Compound; Space group; Case; Functional; Remark; Result
BaMgBiF; P4/nmm; -1% (001) biaxial strain; GGA-PBEsol; doubtful; "average ε∞ 8.283; zero-frequency electronic refractive index (directional average) 2.878"
Ca4BiS2I; I4/mmm; -; r2SCAN+D4; -; "average ε∞ 6.131; zero-frequency electronic refractive index (directional average) 2.476"
HgSc2Se4; P-42m; -; LDA; doubtful; "average ε∞ 8.162; zero-frequency electronic refractive index (directional average) 2.857"
K2PdSe2; Immm; -; r2SCAN+D3(BJ); -; "average ε∞ 5.938; zero-frequency electronic refractive index (directional average) 2.437"
Rb6OTe2; Fm-3m; same cell size and shape as Cs6OTe2; r2SCAN+D3(BJ)-ATM; -; "average ε∞ 3.765; zero-frequency electronic refractive index (directional average) 1.940; optical birefringence (extraordinary minus ordinary) 0.000"
Be3ZnCd2S4Se2; P1; -; GGA-PBEsol; -; "average ε∞ 6.331; zero-frequency electronic refractive index (directional average) 2.516"
Cu2ZnSiS2Se2; C2; -; GGA-PBEsol; doubtful; "average ε∞ 8.893; zero-frequency electronic refractive index (directional average) 2.982"
Sr2Cu2MgO2Se2; I4/mmm; -; AK13; -; "average ε∞ 5.457; zero-frequency electronic refractive index (directional average) 2.336"